DFT results

According to WC, CsFeF6 [R-3m] has a hole mass (harmonic mean over directions) of 5.896 m_e, an elastic constant C11 of 21.61 GPa, an elastic constant C12 of 8.83 GPa, an elastic constant C13 of 5.60 GPa, an elastic constant C33 of 30.79 GPa and an elastic constant C44 of -0.86 GPa.
According to mBEEF, Zr2N [I4_1/amd] (+3% biaxial strain in the (001) plane) has a volume of 17 Å³/atom.
According to r2SCAN+rVV10, L12 AuPd3 has a volume of 15 Å³/atom.
According to r2SCAN, Sr2HgO2Cl2 [C2/m] (+1% biaxial strain in the (001) plane) has a calculated smallest direct gap of 4.294 eV.
At the HSE06 level, CsLi2BiBr6 [R-3] (+1% biaxial strain in the (10-10) plane, other dimensions held) shows a calculated smallest direct gap of 4.303 eV.
At the HSE06 level, IrRhZnAl [F-43m] (-2.4% biaxial strain in the (110) plane, other dimensions held) shows a calculated band gap of 0.0 eV.
According to r2SCAN, Cu3PSe4 [P-43m] has a formation energy of -0.2 eV/atom.
At the r2SCAN level, Ge7C [Cm] shows a density of 5.455 g/cm³, a mean distance to the nearest neighbour of 2.229 Å, a lattice constant a of 12.64 Å, a lattice constant b of 3.822 Å, a lattice constant c of 6.655 Å and a β of the conventional cell of 99.94 °.
According to r2SCAN+D4, fluorite CaF2 (+1% uniaxial strain along [110]) has an energy relative to the unstrained cell of 0.431 meV/atom and a uniaxial stress, positive in tension of 1.034 GPa.
According to rMS-RPBEl, ordered ZnS0.25Se0.25Te0.5 [R3m] has an electron effective mass of 0.13 m_e.
According to r2SCAN+SOC, ordered In0.5Ga0.25Al0.25As0.75P0.25 [Cm] (-1% biaxial strain in the (001) plane) has a volume of 25 Å³/atom.
At the LDA level, MoGeSi [I4mm] shows a formation energy of -0.4 eV/atom.